At the transition-state theory on PBEsol with r²SCAN+rVV10's prefactor level, a single Ru adatom on Cu(100) with Zn in a quarter of its top layer (remark: not checked against measurements; the added element's arrangement is assumed) shows a single-path hopping rate in the most favourable direction at 25 °C of 3e-05 s⁻¹, a single-path hopping rate in the most favourable direction at 100 °C of 0.082 s⁻¹, a single-path hopping rate in the most favourable direction at 250 °C of 680 s⁻¹ and a single-path hopping rate in the most favourable direction at 400 °C of 100000 s⁻¹.